{"formula": "tetragonal ordered Ga0.5Al0.5Sb", "sg": "P-4m2, #115", "case": "zirconium substitutional on aluminum (Zr_Al), atomically ordered alloy", "xc": "HSE06 hybrid DFT", "nearest-neighbour Zr–Sb distance, charge state +1 [Å]": 2.79, "displacement of Zr from the lattice site in charge state +1 [Å]": 0.05}